Computed values

harmonic transition-state theory on r²SCAN+rVV10//rev-vdW-DF2 run on CH3CH2CH3(ads) → CH3CH2CH2(ads) + H(ads) on Al-terminated Ni2Al3(10-11) (remark: the same calculation in rev-vdW-DF2 missed its lab check on barriers) finished: decadic logarithm of the forward rate coefficient in s⁻¹ at 200 °C = 1.0, decadic logarithm of the forward rate coefficient in s⁻¹ at 300 °C = 2.9, decadic logarithm of the forward rate coefficient in s⁻¹ at 400 °C = 4.2, log₁₀(k_−1/s⁻¹), reverse step, per site with θ = 1 for each reacting adsorbate, T = 300 °C = -1.4, log10 of the reactive sticking probability at 300 °C = -9.4
harmonic transition-state theory on r²SCAN+rVV10//rev-vdW-DF2 run on reaction Co(tmeda)Cl2* → Co(CH3N(CH2)CH2CH2N(CH3)CH3)Cl2* + H* on Co/Si-terminated CoSi2(110), tmeda: tetramethylethylenediamine (remark: the same calculation in rev-vdW-DF2 missed its lab check on barriers) finished: decadic logarithm of the forward rate coefficient in s⁻¹ at 200 °C = 1.1, decadic logarithm of the forward rate coefficient in s⁻¹ at 300 °C = 3.1, decadic logarithm of the forward rate coefficient in s⁻¹ at 400 °C = 4.5, log₁₀(k_−1/s⁻¹), reverse step, per site with θ = 1 for each reacting adsorbate, T = 300 °C = -2.6, log10 of the reactive sticking probability at 300 °C = -1.1
harmonic transition-state theory on RPBE//rev-vdW-DF2 run on reaction MoH2Cp2* → MoHCp2* + H* on Mo(321) precovered with 10.8 H per nm², surface cell area 1.67 nm² (remark: an adsorbate's ring lies on the surface, and has nearly left its metal; may be too fast, as any rise to the separated fragments isn't counted) finished: decadic logarithm of the forward rate coefficient in s⁻¹ at 200 °C = 12.0, decadic logarithm of the forward rate coefficient in s⁻¹ at 300 °C = 12.1, decadic logarithm of the forward rate coefficient in s⁻¹ at 400 °C = 12.2
harmonic transition-state theory on optB88-vdW//rev-vdW-DF2 run on reaction CuCl* + Al* → AlCl* + Cu* on Al/Cu-terminated η2-CuAl(001) (axes b < c < a) (remark: the same calculation in rev-vdW-DF2 missed its lab check on barriers; the saddle is only one stage's, and another may be higher; DFT didn't follow the whole path) finished: log10 of the site-normalized forward rate constant in s⁻¹ at unit coverages, 200 °C = 5.4, log10 of the site-normalized forward rate constant in s⁻¹ at unit coverages, 300 °C = 6.7, log10 of the site-normalized forward rate constant in s⁻¹ at unit coverages, 400 °C = 7.7, log₁₀(k_−1/s⁻¹), reverse step, per site with θ = 1 for each reacting adsorbate, T = 300 °C = 9.3